{"compound": "Zr3NbN4", "space_group": "Imma", "method": "optB88-vdW", "remark": "doubtful: it includes the strain energy of another functional's geometry", "E − E(P4/mmm ordering) [meV per atom]": 0.169}
{"compound": "tetragonal strontium hafnate", "space_group": "I4/mcm", "method": "GGA-PBEsol", "one-third of the trace of the high-frequency dielectric tensor": 4.444, "directionally averaged long-wavelength refractive index": 2.108, "signed birefringence (n_ε − n_ω)": 0.033}